## the third transition state in the aqueous cleavage of the Si-Si bond of Si(SiH3)2(OH)-SiH3 (a cluster model of silicon) by OH⁻, 6 further explicit waters, etchant at 1 mol/L, associative path; at this point: H transfer
ωB97M-V/SMD//B3LYP-D4 results
partial charge on the central Si from IAO population analysis: 1.04 e
q_IAO(leaving Si): -0.03 e

## 2nd intermediate in Si-Ge cleavage with OH⁻(aq) as the etching species and the Si(GeH3)(OH)2-GeH3 cluster standing in for SiGe, 2 further explicit waters, etchant at 1 mol/L, associative path; at this point: with the bond broken and a new group on the center
ωB97M-V/SMD//B3LYP-D4 results
partial charge on the central Si from IAO population analysis: 1.56 e
q_IAO(leaving Ge): -0.38 e

## third saddle point along the neutral hydrolysis path of the Si-Ge bond of Si(OH)F2-GeH3 (cluster model for SiGe) in water, 3 further explicit waters, in pure water, associative path; at this point: 2 H transfers
ωB97M-V/SMD//B3LYP-D4 results
partial charge on the central Si from IAO population analysis: 2.05 e
q_IAO(leaving Ge): -0.19 e

## second intermediate in the aqueous cleavage of the Si-H bond of SiH2(OH)-H by OH⁻, 3 further explicit waters, etchant at 1 mol/L, associative path; at this point: with the bond broken and a new group on the center
ωB97M-V/SMD//B3LYP-D4 results
partial charge on the central Si from IAO population analysis: 1.37 e
q_IAO(leaving H): -0.54 e

## transition state 3 for the OH⁻-mediated scission of the Si–Si bond in SiH2(SiH3)–SiH3 (model cluster for Si) in water, 2 further explicit waters, etchant at 1 mol/L, associative path; at this point: H transfer
ωB97M-V/SMD//B3LYP-D4 results
partial charge on the central Si from IAO population analysis: 0.85 e
q_IAO(leaving Si): -0.02 e

## 2nd intermediate in Si-Ge cleavage with OH⁻(aq) as the etching species and the SiF3-Ge(GeH3)3 cluster standing in for SiGe, 3 further explicit waters, etchant at 1 mol/L, associative path; at this point: with the bond broken and a new group on the center
ωB97M-V/SMD//B3LYP-D4 results
partial charge on the central Si from IAO population analysis: 2.11 e
q_IAO(leaving Ge): -0.43 e
Wiberg bond order of the new Si–O bond: 0.87